At the G₀W₀@r2SCAN level, Al2GeS (space group I-42d) (start: r²SCAN) shows an excess of the least direct gap over the band gap by G0W0 from r2SCAN of 0.40 eV.

According to G₀W₀@r2SCAN, orthorhombic LaScO3 (start: r²SCAN) has an excess of the least direct gap over the band gap by G0W0 from r2SCAN of 0.00 eV.

According to G₀W₀@r2SCAN, LuAlO3 (space group Pnma) (start: r²SCAN) has an excess of the least direct gap over the band gap by G0W0 from r2SCAN of 0.00 eV.

At the G₀W₀@r2SCAN level, PtGeS (space group Pca21) (start: r²SCAN) shows an excess of the least direct gap over the band gap by G0W0 from r2SCAN of 0.59 eV.